r2SCAN+rVV10 run on pristine TiN(100), reaction BuSH → SBu* + H* (by S-H scission, on the surface's metal atoms; BuSH = butanethiol), in-plane cell area 1.16 nm² (remark: a structure isn't fully relaxed) finished: dTS(S–H) of the bond cleaved in the reaction = 1.78 Å, lower limit on the imaginary-mode wavenumber at the TS = 1014 cm⁻¹, zero-point vibrational energy (ZPVE) correction to the transition-state energy vs separated reactants = -0.14 eV
r2SCAN+rVV10 run on bare Mo(110), reaction BuSH → SBu* + H* (by S-H scission; BuSH = butanethiol), 1.12 nm² cell finished: dTS(S–H) of the bond cleaved in the reaction = 1.41 Å, lower limit on the imaginary-mode wavenumber at the TS = 60 cm⁻¹, zero-point vibrational energy (ZPVE) correction to the transition-state energy vs separated reactants = -0.01 eV